crystal & system & theory & remark & result \\
\hline
GaAs:Y (F-43m, [Y] = 1.4×10²¹ cm⁻³, 6.25% of the Ga sublattice) & periodic dopants in charge state q = 0, undoped lattice parameters from r2SCAN, w/o SOC & LAK on r²SCAN geometries & not checked against measurements & dopant-induced VB edge shift (host-core reference) -0.114 eV; Bloch spectral weight of the VB edge 95 %; percentage contribution of yttrium to the valence band maximum (VBM) 6.8 %; dopant-induced CB edge shift (host-core reference) 0.081 eV; conduction-band-edge spectral weight after doping 84 %; proportion of the CBM wavefunction residing on Y 0.3 % \\
2H-MoSe2 (P63/mmc) with I on 2.08% of the Se sites (6.7×10²⁰ cm⁻³) & bulk layered crystal, periodic array of neutral dopants, at the undoped r2SCAN+rVV10 lattice, no spin-orbit coupling & LAK on r²SCAN+rVV10 geometries & not checked against measurements; its carriers are neither clearly free nor bound & dopant-induced VB edge shift (host-core reference) -0.021 eV; Bloch spectral weight of the VB edge 99 %; percentage contribution of iodine to the valence band maximum (VBM) 0.2 %; minority-spin VBM minus majority-spin VBM 0.032 eV \\